Computed values

Formula	Symmetry	System	Method	Workfunction [eV]
monoclinic Ba6O5F	C2/m, No. 12	(010) slab, 17.4 Å film	HSE06	2.43